Calculated properties

Calculations on Li2TaNbO6 (space group R3) ((0001)-plane biaxial strain: +1%) with PBEsol yield an average volume per atom of 10.7 Å³/atom.